Crystal	Method	Remark	Result
pseudomorphic Ag on bare TiC(100)	r2SCAN+rVV10	this method missed its lab check on wetting	energy per atom to add monolayer 1 from the unstrained bulk metal (negative if it wets) 0.57 eV; energy per atom to add monolayer 2 from the unstrained bulk metal -0.41 eV; energy per atom to add monolayer 3 from the unstrained bulk metal 0.10 eV; change in surface energy from the first monolayer, against the bulk metal 0.98 J/m²; binding energy per atom of the first monolayer against free atoms (positive if bound) 2.60 eV
Pt grown pseudomorphically on Ta(100)	PBEsol	the same calculation in r2SCAN+rVV10 missed its lab check on wetting	energy per atom to add monolayer 1 from the unstrained bulk metal (negative if it wets) -1.69 eV; energy per atom to add monolayer 2 from the unstrained bulk metal -0.06 eV; energy per atom to add monolayer 3 from the unstrained bulk metal 0.34 eV; change in surface energy from the first monolayer, against the bulk metal -2.52 J/m²; energy per atom to bury the first monolayer under the substrate's top layer 1.10 eV